{"formula": "MgNi2O3(10-10) slab", "sg": "P-3m1, No. 164", "case": "t_film = 7.7 Å", "xc": "SevenNet-0 (machine-learned potential)", "surface energy σ [J m⁻²]": 2.29}